Relaxed structures from a DFT study of Mg on Ti's site in TiO2 (I41/amd)

They can include metastable forms and reference structures, such as a clean host or a free molecule. Learned potentials proposed many of the starting structures, and made any amorphous part.

A periodic cell (MgO108Ti53, charge +2, net moment 2 μB), relaxed in HSE06:
162
Lattice="-3.7775 7.5551 9.5809 -7.5551 3.7775 -9.5809 -13.2214 -1.8888 4.7904" pbc="T T T"
O -15.143 2.84 -6.404
O -11.406 2.844 -6.358
O -7.55 2.855 -6.149
Ti -13.304 2.84 -5.98
Ti -9.615 2.83 -5.977
Ti -5.501 2.825 -6.05
O -13.262 4.729 -5.56
O -9.404 4.705 -5.579
O -17.014 2.833 -4.001
O -13.234 2.839 -3.996
O -9.524 2.838 -3.961
O -9.453 6.601 -4.023
O -5.613 2.831 -3.818
Ti -16.988 4.691 -3.582
Ti -13.225 4.74 -3.602
Ti -9.441 4.718 -3.593
O -15.101 4.734 -3.157
O -11.339 4.703 -3.188
O -7.56 4.669 -3.17
O -13.234 8.544 -1.677
O -9.435 8.56 -1.684
O -13.194 0.918 -1.628
O -9.424 0.903 -1.627
O -5.663 0.866 -1.583
O -16.926 0.956 -1.552
O -1.9 0.972 -1.624
O -20.772 4.712 -1.621
O -16.991 4.681 -1.604
O -13.187 4.768 -1.595
O -9.473 4.772 -1.607
O -5.682 4.806 -1.593
Ti -11.346 8.789 -1.417
Ti -11.308 0.799 -1.261
Ti -15.025 0.947 -1.186
Ti -7.544 0.945 -1.184
Ti -3.764 0.951 -1.174
Ti -11.339 4.442 -1.25
Ti -18.886 4.729 -1.227
Ti -15.101 4.725 -1.187
Ti -7.572 4.724 -1.181
O -11.32 2.736 -0.863
O -15.045 2.841 -0.781
O -7.555 2.838 -0.787
O -3.81 2.835 -0.78
O -18.876 6.604 -0.785
O -15.089 6.61 -0.77
O -7.596 6.621 -0.777
O -11.343 10.455 -0.811
O -18.925 2.795 -0.743
O -11.305 7.035 -0.484
O -11.339 8.112 0.518
O -11.329 4.657 0.68
O -15.092 0.948 0.778
O -11.336 0.915 0.759
O -7.56 0.947 0.773
O -3.759 0.947 0.783
O -18.88 4.744 0.784
O -15.162 4.718 0.786
O -7.557 4.721 0.777
O -15.113 8.486 0.781
Ti -11.337 2.719 1.243
Ti -15.115 2.829 1.187
Ti -7.551 2.837 1.194
Ti -3.781 2.833 1.197
Ti -18.895 2.975 1.24
Ti -22.612 6.589 1.162
Ti -15.122 6.604 1.204
Ti -7.548 6.615 1.198
Ti -18.87 6.663 1.193
Ti -15.082 10.372 1.195
Mg -11.345 10.532 1.219
Ti -11.352 6.37 1.39
O -17.032 2.766 1.598
O -13.229 2.848 1.594
O -9.447 2.818 1.603
O -5.669 2.833 1.612
O -20.76 6.59 1.592
O -17.002 6.611 1.623
O -13.236 6.521 1.662
O -9.441 6.534 1.675
O -13.28 10.336 1.708
O -11.335 2.843 3.141
O -11.345 -0.925 3.163
O -7.563 2.829 3.165
O -3.782 2.804 3.176
O -15.133 2.862 3.157
O -18.903 6.621 3.172
O -11.333 6.579 3.247
O -15.13 6.666 3.199
O -7.547 6.659 3.19
Ti -13.242 -0.852 3.607
Ti -9.475 -0.929 3.583
Ti -17.014 2.833 3.606
Ti -9.423 2.829 3.581
Ti -5.658 2.833 3.582
Ti -1.885 2.815 3.569
Ti -13.258 2.874 3.58
Ti -20.792 6.607 3.583
Ti -17.029 6.61 3.607
Ti -13.287 6.623 3.637
Ti -9.391 6.607 3.606
Ti -5.645 6.625 3.591
O -9.452 0.941 4.013
O -13.236 1.014 3.955
O -16.995 4.728 4.003
O -13.249 4.749 4.003
O -9.428 4.713 4.015
O -5.69 4.723 3.982
O -20.786 8.501 4.03
O -17.042 8.507 4.018
O -13.174 8.525 4.01
O -9.463 8.525 4.06
O -13.217 -0.801 5.527
O -13.214 2.873 5.541
O -17.009 2.835 5.558
O -9.445 2.816 5.563
O -5.652 2.841 5.561
O -20.787 6.603 5.569
O -17.016 6.606 5.566
O -13.211 6.627 5.579
O -9.424 6.577 5.597
O -5.722 6.621 5.555
Ti -5.728 4.721 5.941
Ti -13.223 0.965 5.984
Ti -9.454 4.648 5.994
Ti -17.004 4.728 5.977
Ti -13.221 4.724 5.987
Ti -9.427 8.355 6.047
Ti -20.757 8.489 5.965
Ti -17.004 8.511 5.964
Ti -13.192 8.528 5.991
O -3.783 4.799 6.306
O -15.12 0.987 6.407
O -11.317 0.984 6.421
O -18.898 4.719 6.399
O -15.114 4.726 6.394
O -11.329 4.723 6.406
O -7.573 4.69 6.391
O -18.88 8.497 6.411
O -15.102 8.452 6.387
O -11.307 8.569 6.402
O -7.57 8.556 6.401
O -22.612 8.448 6.496
O -16.998 4.7 7.955
O -13.219 4.706 7.954
O -9.438 4.711 7.967
Ti -15.105 4.671 8.353
Ti -11.33 4.724 8.369
Ti -7.55 4.72 8.385
O -15.094 2.813 8.77
O -18.842 6.615 8.797
O -15.107 6.567 8.784
O -11.34 6.603 8.801
O -7.532 6.604 8.817
O -15.082 4.708 10.338
O -11.337 4.723 10.356
Ti -18.87 6.614 10.77
Ti -15.113 6.558 10.793
Ti -11.322 6.62 10.769
O -17.007 6.597 11.177
O -13.232 6.601 11.2
O -9.468 6.609 11.209

A periodic cell (MgO108Ti53, charge +1, net moment 1 μB), relaxed in HSE06:
162
Lattice="-3.7775 7.5551 9.5809 -7.5551 3.7775 -9.5809 -13.2214 -1.8888 4.7904" pbc="T T T"
O -15.14 2.836 -6.397
O -11.402 2.842 -6.353
O -7.555 2.856 -6.196
Ti -13.301 2.838 -5.975
Ti -9.609 2.827 -5.978
Ti -5.504 2.83 -5.972
O -13.259 4.727 -5.559
O -9.397 4.703 -5.581
O -17.01 2.835 -4.002
O -13.235 2.837 -3.994
O -9.513 2.835 -3.963
O -5.595 2.834 -3.965
O -9.463 6.599 -4.025
Ti -16.998 4.715 -3.581
Ti -13.226 4.738 -3.601
Ti -9.434 4.718 -3.591
O -15.097 4.735 -3.155
O -11.338 4.697 -3.186
O -7.569 4.701 -3.164
O -9.432 8.544 -1.681
O -13.234 8.557 -1.675
O -13.198 0.916 -1.618
O -9.428 0.902 -1.618
O -5.662 0.943 -1.601
O -16.932 0.959 -1.565
O -1.886 0.98 -1.613
O -20.77 4.722 -1.621
O -16.987 4.69 -1.601
O -5.678 4.73 -1.612
O -13.185 4.769 -1.594
O -9.476 4.769 -1.602
Ti -11.341 8.789 -1.415
Ti -11.309 0.799 -1.261
Ti -15.036 0.948 -1.189
Ti -7.539 0.941 -1.187
Ti -3.763 0.948 -1.192
Ti -11.337 4.44 -1.249
Ti -18.883 4.717 -1.198
Ti -15.1 4.726 -1.188
Ti -7.564 4.728 -1.187
O -11.322 2.734 -0.858
O -18.933 2.811 -0.786
O -15.049 2.842 -0.776
O -7.579 2.833 -0.784
O -3.781 2.836 -0.779
O -18.87 6.601 -0.782
O -15.087 6.615 -0.775
O -7.576 6.612 -0.779
O -11.333 10.455 -0.809
O -11.338 7.03 -0.486
O -11.323 8.109 0.515
O -11.326 4.656 0.683
O -15.107 0.95 0.787
O -11.329 0.914 0.767
O -7.552 0.941 0.776
O -3.765 0.946 0.787
O -18.879 4.706 0.772
O -15.128 4.727 0.782
O -7.545 4.719 0.776
O -15.112 8.488 0.778
Ti -11.328 2.717 1.249
Ti -18.889 2.818 1.211
Ti -15.115 2.834 1.193
Ti -7.556 2.825 1.19
Ti -3.777 2.832 1.189
Ti -22.605 6.584 1.166
Ti -18.864 6.593 1.185
Ti -15.109 6.608 1.204
Ti -7.551 6.607 1.201
Ti -15.085 10.382 1.195
Mg -11.333 10.534 1.224
Ti -11.325 6.367 1.394
O -17.003 2.842 1.616
O -13.218 2.845 1.601
O -9.441 2.82 1.606
O -5.667 2.831 1.613
O -20.756 6.577 1.591
O -16.996 6.596 1.622
O -13.228 6.536 1.667
O -9.436 6.526 1.667
O -13.285 10.337 1.701
O -11.324 2.847 3.147
O -11.337 -0.922 3.167
O -7.559 2.828 3.169
O -3.779 2.803 3.177
O -15.116 2.855 3.169
O -18.899 6.612 3.171
O -11.328 6.569 3.25
O -15.128 6.663 3.199
O -7.543 6.655 3.191
Ti -9.467 -0.935 3.599
Ti -13.235 -0.848 3.612
Ti -17.007 2.839 3.591
Ti -9.414 2.832 3.604
Ti -5.656 2.834 3.578
Ti -1.884 2.814 3.565
Ti -13.248 2.875 3.583
Ti -20.782 6.612 3.591
Ti -17.027 6.612 3.606
Ti -13.281 6.622 3.633
Ti -9.389 6.617 3.641
Ti -5.645 6.627 3.594
O -9.447 0.945 4.018
O -13.215 1.015 3.959
O -17.003 4.723 4.005
O -13.241 4.749 4.006
O -9.423 4.719 4.021
O -5.688 4.721 3.982
O -20.794 8.497 4.025
O -17.044 8.503 4.02
O -13.17 8.522 4.011
O -9.477 8.513 4.019
O -13.217 -0.8 5.531
O -13.21 2.875 5.547
O -17.011 2.837 5.563
O -9.44 2.83 5.568
O -5.65 2.841 5.563
O -20.784 6.596 5.563
O -17.01 6.603 5.566
O -13.225 6.624 5.58
O -9.42 6.615 5.586
O -5.696 6.617 5.553
Ti -5.725 4.722 5.943
Ti -13.209 0.968 5.991
Ti -17.004 4.718 5.981
Ti -13.215 4.726 5.993
Ti -9.457 4.715 5.988
Ti -20.813 8.491 5.984
Ti -17.027 8.504 5.974
Ti -13.194 8.521 5.999
Ti -9.432 8.517 6.012
O -3.779 4.793 6.311
O -15.118 0.987 6.408
O -11.313 0.986 6.417
O -18.893 4.72 6.403
O -15.11 4.721 6.401
O -11.326 4.735 6.407
O -7.57 4.704 6.391
O -18.876 8.492 6.419
O -15.105 8.453 6.397
O -11.32 8.524 6.411
O -7.547 8.488 6.42
O -22.606 8.444 6.492
O -16.995 4.701 7.959
O -13.213 4.706 7.96
O -9.437 4.718 7.969
Ti -15.102 4.671 8.357
Ti -11.323 4.718 8.388
Ti -7.552 4.721 8.384
O -15.092 2.813 8.772
O -18.848 6.617 8.803
O -15.107 6.566 8.789
O -11.323 6.602 8.805
O -7.546 6.61 8.818
O -15.078 4.705 10.344
O -11.334 4.71 10.357
Ti -18.875 6.613 10.777
Ti -15.109 6.557 10.799
Ti -11.324 6.596 10.77
O -16.999 6.599 11.182
O -13.226 6.596 11.202
O -9.466 6.602 11.217

A periodic cell (MgO108Ti53), relaxed in HSE06:
162
Lattice="-3.7775 7.5551 9.5809 -7.5551 3.7775 -9.5809 -13.2214 -1.8888 4.7904" pbc="T T T"
O -15.125 2.838 -6.398
O -11.36 2.839 -6.377
O -7.557 2.835 -6.29
Ti -13.203 2.829 -5.99
Ti -9.399 2.817 -6.008
Ti -5.719 2.825 -6.004
O -13.24 4.727 -5.561
O -9.452 4.721 -5.566
O -17.009 2.837 -4.003
O -13.223 2.835 -3.994
O -9.453 2.833 -3.977
O -5.665 2.833 -3.982
O -9.459 6.609 -4.017
Ti -17.002 4.711 -3.585
Ti -13.23 4.728 -3.606
Ti -9.443 4.712 -3.605
O -15.096 4.728 -3.161
O -11.337 4.688 -3.184
O -7.572 4.724 -3.164
O -9.434 8.543 -1.679
O -13.236 8.556 -1.677
O -13.217 0.916 -1.621
O -9.439 0.909 -1.616
O -5.664 0.95 -1.602
O -16.977 0.955 -1.592
O -1.89 0.982 -1.621
O -20.772 4.713 -1.618
O -16.985 4.715 -1.606
O -5.679 4.725 -1.611
O -13.187 4.769 -1.596
O -9.48 4.766 -1.598
Ti -11.343 8.788 -1.419
Ti -11.351 0.801 -1.26
Ti -15.137 0.948 -1.208
Ti -7.558 0.933 -1.196
Ti -3.775 0.937 -1.191
Ti -11.337 4.444 -1.245
Ti -18.881 4.712 -1.192
Ti -15.102 4.732 -1.19
Ti -7.568 4.731 -1.196
O -11.33 2.738 -0.854
O -18.879 2.832 -0.774
O -15.071 2.843 -0.782
O -7.583 2.833 -0.785
O -3.781 2.838 -0.777
O -18.875 6.606 -0.777
O -15.085 6.617 -0.773
O -7.577 6.612 -0.779
O -11.336 10.455 -0.824
O -11.342 7.02 -0.493
O -11.33 8.103 0.504
O -11.33 4.658 0.69
O -11.333 0.917 0.77
O -7.553 0.941 0.777
O -3.765 0.948 0.786
O -15.127 0.951 0.782
O -18.886 4.717 0.78
O -15.132 4.726 0.779
O -7.548 4.719 0.776
O -15.111 8.488 0.778
Ti -18.887 2.816 1.194
Ti -15.118 2.829 1.186
Ti -7.554 2.824 1.182
Ti -3.776 2.831 1.187
Ti -22.602 6.586 1.168
Ti -18.867 6.598 1.185
Ti -15.112 6.609 1.202
Ti -7.554 6.605 1.196
Ti -15.063 10.385 1.228
Mg -11.336 10.537 1.216
Ti -11.327 2.717 1.252
Ti -11.329 6.372 1.398
O -17.01 2.832 1.616
O -13.225 2.844 1.598
O -9.443 2.82 1.605
O -5.669 2.828 1.611
O -20.757 6.592 1.593
O -16.998 6.603 1.621
O -13.231 6.538 1.67
O -9.44 6.531 1.668
O -13.27 10.336 1.658
O -11.327 2.846 3.147
O -11.336 -0.92 3.161
O -7.559 2.826 3.168
O -3.784 2.825 3.175
O -15.122 2.86 3.165
O -18.899 6.613 3.175
O -15.134 6.637 3.197
O -7.543 6.632 3.187
O -11.331 6.574 3.253
Ti -9.429 -0.946 3.597
Ti -13.23 -0.843 3.602
Ti -17.02 2.836 3.592
Ti -9.413 2.829 3.603
Ti -5.657 2.832 3.579
Ti -1.891 2.808 3.573
Ti -13.258 2.877 3.581
Ti -20.781 6.628 3.598
Ti -17.028 6.618 3.611
Ti -13.288 6.628 3.64
Ti -9.387 6.621 3.646
Ti -5.652 6.63 3.595
O -9.445 0.945 4.016
O -13.22 1.019 3.954
O -17.011 4.723 4.009
O -13.24 4.744 4.012
O -9.427 4.713 4.023
O -5.691 4.721 3.986
O -20.791 8.498 4.015
O -17.028 8.501 4.017
O -13.227 8.5 4.025
O -9.431 8.493 4.029
O -13.219 -0.796 5.516
O -13.217 2.869 5.549
O -17.014 2.837 5.565
O -9.441 2.826 5.567
O -5.653 2.839 5.564
O -20.789 6.596 5.563
O -17.013 6.605 5.569
O -13.228 6.613 5.59
O -9.429 6.606 5.592
O -5.7 6.619 5.553
Ti -5.73 4.72 5.942
Ti -13.212 0.964 5.994
Ti -17.008 4.719 5.98
Ti -13.216 4.722 5.997
Ti -9.461 4.712 5.989
Ti -20.839 8.495 6.014
Ti -17.041 8.51 5.991
Ti -13.209 8.519 6.003
Ti -9.431 8.519 6.006
O -3.782 4.795 6.308
O -15.119 0.982 6.411
O -11.316 0.982 6.419
O -18.895 4.724 6.401
O -15.115 4.718 6.404
O -11.33 4.725 6.411
O -7.573 4.702 6.39
O -22.625 8.447 6.446
O -18.885 8.497 6.411
O -15.111 8.462 6.399
O -11.326 8.496 6.412
O -7.556 8.497 6.417
O -17.001 4.703 7.962
O -13.217 4.71 7.964
O -9.439 4.717 7.972
Ti -15.107 4.675 8.361
Ti -11.326 4.725 8.395
Ti -7.555 4.736 8.39
O -15.092 2.819 8.775
O -18.871 6.616 8.797
O -15.112 6.569 8.787
O -11.324 6.604 8.804
O -7.548 6.612 8.808
O -15.082 4.711 10.348
O -11.33 4.718 10.36
Ti -18.877 6.62 10.777
Ti -15.103 6.562 10.809
Ti -11.314 6.604 10.792
O -17.003 6.608 11.172
O -13.221 6.6 11.2
O -9.458 6.604 11.213

A periodic cell (MgO108Ti53, charge -1, net moment 1 μB), relaxed in HSE06:
162
Lattice="-3.7775 7.5551 9.5809 -7.5551 3.7775 -9.5809 -13.2214 -1.8888 4.7904" pbc="T T T"
O -15.124 2.836 -6.4
O -11.36 2.835 -6.38
O -7.557 2.832 -6.292
Ti -13.196 2.831 -5.995
Ti -9.384 2.822 -6.009
Ti -5.7 2.826 -6.006
O -13.236 4.723 -5.565
O -9.453 4.719 -5.57
O -17.009 2.835 -4.006
O -13.222 2.832 -3.995
O -9.452 2.831 -3.978
O -5.66 2.832 -3.984
O -9.454 6.609 -4.02
Ti -16.999 4.716 -3.587
Ti -13.228 4.732 -3.61
Ti -9.444 4.718 -3.611
O -15.097 4.73 -3.164
O -11.336 4.696 -3.186
O -7.57 4.725 -3.168
O -9.432 8.546 -1.681
O -13.232 8.558 -1.68
O -13.22 0.918 -1.621
O -9.439 0.91 -1.616
O -16.981 0.955 -1.593
O -5.662 0.95 -1.603
O -1.886 0.982 -1.623
O -20.774 4.717 -1.621
O -16.985 4.72 -1.607
O -5.677 4.726 -1.613
O -13.187 4.769 -1.596
O -9.478 4.765 -1.599
Ti -11.341 8.788 -1.424
Ti -11.344 0.809 -1.262
Ti -15.124 0.948 -1.21
Ti -7.556 0.926 -1.199
Ti -3.775 0.932 -1.194
Ti -11.336 4.452 -1.248
Ti -18.874 4.712 -1.195
Ti -15.099 4.73 -1.193
Ti -7.57 4.725 -1.199
O -11.332 2.745 -0.857
O -18.883 2.831 -0.778
O -15.079 2.845 -0.786
O -7.582 2.837 -0.788
O -3.779 2.84 -0.781
O -18.879 6.609 -0.781
O -15.088 6.621 -0.777
O -7.577 6.615 -0.782
O -11.333 10.455 -0.826
O -11.339 7.019 -0.498
O -11.328 8.102 0.498
O -11.329 4.662 0.69
O -11.33 0.922 0.769
O -7.552 0.945 0.775
O -3.765 0.949 0.783
O -15.119 0.954 0.78
O -18.881 4.719 0.778
O -15.127 4.729 0.778
O -7.548 4.721 0.773
O -15.109 8.491 0.776
Ti -18.895 2.818 1.19
Ti -15.127 2.829 1.183
Ti -7.557 2.824 1.179
Ti -3.776 2.833 1.185
Ti -22.608 6.591 1.158
Ti -18.874 6.597 1.181
Ti -15.118 6.609 1.199
Ti -7.552 6.608 1.193
Ti -15.063 10.385 1.227
Mg -11.335 10.54 1.216
Ti -11.335 2.721 1.251
Ti -11.33 6.373 1.399
O -17.006 2.831 1.612
O -13.221 2.845 1.595
O -9.441 2.823 1.603
O -5.669 2.83 1.607
O -20.754 6.589 1.59
O -16.995 6.605 1.618
O -13.229 6.543 1.669
O -9.441 6.534 1.666
O -13.269 10.34 1.654
O -11.326 2.846 3.145
O -11.334 -0.919 3.16
O -7.559 2.824 3.166
O -3.786 2.825 3.172
O -15.12 2.86 3.163
O -18.897 6.613 3.173
O -15.133 6.635 3.195
O -7.544 6.631 3.185
O -11.332 6.571 3.253
Ti -9.426 -0.947 3.592
Ti -13.229 -0.843 3.598
Ti -17.022 2.833 3.589
Ti -9.409 2.831 3.601
Ti -5.65 2.835 3.577
Ti -1.883 2.814 3.572
Ti -13.258 2.877 3.578
Ti -20.783 6.625 3.593
Ti -17.028 6.617 3.608
Ti -13.286 6.629 3.639
Ti -9.38 6.622 3.645
Ti -5.646 6.632 3.593
O -13.218 1.018 3.948
O -9.443 0.944 4.013
O -17.009 4.723 4.006
O -13.238 4.742 4.009
O -9.425 4.71 4.02
O -5.689 4.719 3.98
O -20.789 8.498 4.012
O -17.026 8.499 4.015
O -13.226 8.496 4.023
O -9.432 8.491 4.025
O -13.22 -0.795 5.512
O -13.217 2.866 5.547
O -17.015 2.837 5.562
O -9.44 2.823 5.566
O -5.652 2.837 5.56
O -20.79 6.597 5.561
O -17.014 6.604 5.567
O -13.229 6.61 5.59
O -9.426 6.603 5.591
O -5.695 6.619 5.551
Ti -5.729 4.724 5.938
Ti -13.21 0.968 5.993
Ti -17.004 4.723 5.978
Ti -13.213 4.727 5.997
Ti -9.458 4.716 5.988
Ti -20.836 8.499 6.012
Ti -17.037 8.516 5.988
Ti -13.208 8.525 5.999
Ti -9.435 8.521 6.003
O -3.778 4.788 6.303
O -15.12 0.983 6.406
O -11.317 0.981 6.415
O -18.897 4.724 6.397
O -15.117 4.717 6.399
O -11.33 4.722 6.407
O -7.572 4.698 6.386
O -22.626 8.448 6.442
O -18.887 8.497 6.408
O -15.114 8.464 6.397
O -11.326 8.496 6.409
O -7.552 8.497 6.413
O -17.003 4.707 7.959
O -13.218 4.714 7.963
O -9.437 4.721 7.97
Ti -15.103 4.683 8.36
Ti -11.324 4.721 8.392
Ti -7.555 4.732 8.386
O -15.096 2.82 8.771
O -18.876 6.618 8.793
O -15.117 6.574 8.784
O -11.326 6.609 8.801
O -7.547 6.615 8.804
O -15.077 4.714 10.346
O -11.328 4.721 10.359
Ti -18.886 6.621 10.774
Ti -15.114 6.566 10.804
Ti -11.321 6.602 10.789
O -16.999 6.607 11.168
O -13.218 6.602 11.198
O -9.457 6.607 11.211

A periodic cell (MgO108Ti53, net moment 2 μB), relaxed in HSE06:
162
Lattice="-3.7775 7.5551 9.5809 -7.5551 3.7775 -9.5809 -13.2214 -1.8888 4.7904" pbc="T T T"
O -15.141 2.829 -6.398
O -11.394 2.834 -6.336
O -7.563 2.841 -6.137
Ti -13.29 2.84 -5.971
Ti -9.562 2.834 -6.009
Ti -5.559 2.837 -6.006
O -13.254 4.722 -5.565
O -9.358 4.701 -5.621
O -16.997 2.839 -4.006
O -13.25 2.836 -3.995
O -9.519 2.838 -3.979
O -5.588 2.836 -3.973
O -9.449 6.586 -4.035
Ti -17.004 4.724 -3.595
Ti -13.225 4.723 -3.586
Ti -9.441 4.692 -3.556
O -15.124 4.743 -3.164
O -11.343 4.736 -3.19
O -7.55 4.7 -3.177
O -13.199 0.936 -1.604
O -9.432 0.931 -1.622
O -5.664 0.937 -1.615
O -1.89 0.958 -1.611
O -20.777 4.719 -1.616
O -17.011 4.679 -1.603
O -13.229 4.708 -1.616
O -9.438 4.708 -1.628
O -5.665 4.727 -1.617
O -13.228 8.482 -1.623
O -9.44 8.48 -1.629
O -16.947 0.945 -1.546
Ti -15.059 0.942 -1.177
Ti -3.752 0.948 -1.197
Ti -11.326 0.956 -1.191
Ti -7.545 0.953 -1.185
Ti -15.123 4.717 -1.193
Ti -11.354 4.737 -1.197
Ti -7.552 4.725 -1.186
Ti -18.908 4.753 -1.209
Ti -11.336 8.547 -1.177
O -11.331 10.386 -0.9
O -18.966 2.815 -0.815
O -15.086 2.834 -0.771
O -11.32 2.814 -0.793
O -7.548 2.831 -0.778
O -3.775 2.836 -0.78
O -18.886 6.608 -0.789
O -15.121 6.608 -0.782
O -11.33 6.576 -0.814
O -7.556 6.608 -0.78
O -11.332 8.432 0.737
O -15.102 0.946 0.795
O -11.326 0.936 0.772
O -7.554 0.943 0.778
O -3.789 0.95 0.78
O -18.879 4.705 0.762
O -15.118 4.725 0.782
O -11.332 4.698 0.757
O -7.55 4.72 0.776
O -15.129 8.494 0.778
Ti -18.885 2.809 1.233
Ti -15.1 2.838 1.202
Ti -11.329 2.848 1.184
Ti -7.554 2.832 1.205
Ti -3.775 2.828 1.192
Ti -22.682 6.592 1.2
Ti -18.888 6.594 1.201
Ti -15.106 6.614 1.196
Ti -7.554 6.62 1.201
Ti -11.331 6.651 1.152
Ti -15.094 10.384 1.195
Mg -11.337 10.387 1.198
O -16.993 2.848 1.617
O -13.217 2.836 1.609
O -9.438 2.828 1.614
O -5.663 2.842 1.622
O -20.774 6.587 1.611
O -17.001 6.598 1.623
O -13.226 6.589 1.605
O -9.438 6.586 1.611
O -13.305 10.384 1.687
O -11.334 -0.93 3.173
O -15.108 2.849 3.177
O -7.557 2.835 3.174
O -3.771 2.79 3.187
O -11.323 2.854 3.168
O -18.893 6.61 3.17
O -11.33 6.616 3.169
O -7.559 6.648 3.186
O -15.107 6.661 3.182
Ti -13.22 -1.003 3.618
Ti -9.475 -0.945 3.594
Ti -16.974 2.845 3.595
Ti -13.207 2.816 3.592
Ti -9.449 2.828 3.592
Ti -5.67 2.833 3.595
Ti -1.877 2.87 3.579
Ti -20.785 6.608 3.587
Ti -17.002 6.618 3.593
Ti -13.209 6.581 3.577
Ti -9.461 6.586 3.578
Ti -5.663 6.611 3.6
O -9.452 0.95 4.016
O -13.217 0.984 3.983
O -16.99 4.729 4.009
O -13.221 4.748 3.995
O -9.438 4.73 4.003
O -5.665 4.72 4.001
O -20.796 8.496 4.025
O -17.03 8.498 4.022
O -13.133 8.526 3.969
O -9.519 8.522 3.974
O -13.222 -0.875 5.535
O -13.229 6.644 5.547
O -17.003 2.839 5.566
O -9.448 2.848 5.567
O -5.682 2.835 5.567
O -13.214 2.873 5.553
O -20.768 6.604 5.57
O -17.008 6.609 5.572
O -9.438 6.634 5.551
O -5.664 6.604 5.57
Ti -13.222 0.907 5.941
Ti -16.997 4.723 5.993
Ti -13.225 4.718 5.978
Ti -9.436 4.734 5.989
Ti -5.653 4.717 5.993
Ti -20.798 8.501 5.99
Ti -17.011 8.495 5.99
Ti -13.22 8.511 6.017
Ti -9.44 8.518 6.022
O -15.115 0.978 6.398
O -11.331 0.977 6.403
O -18.89 4.716 6.414
O -15.111 4.739 6.403
O -7.561 4.736 6.406
O -3.778 4.701 6.381
O -11.332 4.762 6.399
O -18.877 8.496 6.434
O -15.11 8.493 6.4
O -11.326 8.531 6.407
O -7.549 8.483 6.411
O -22.592 8.498 6.485
O -16.995 4.716 7.965
O -13.219 4.716 7.958
O -9.447 4.724 7.96
Ti -15.107 4.737 8.386
Ti -11.338 4.734 8.378
Ti -7.555 4.719 8.379
O -15.108 2.826 8.788
O -18.86 6.608 8.81
O -15.1 6.6 8.801
O -11.331 6.609 8.804
O -7.545 6.61 8.814
O -15.109 4.707 10.355
O -11.338 4.712 10.354
Ti -18.865 6.609 10.784
Ti -15.117 6.61 10.774
Ti -11.33 6.596 10.778
O -16.997 6.612 11.181
O -13.228 6.601 11.2
O -9.468 6.607 11.221
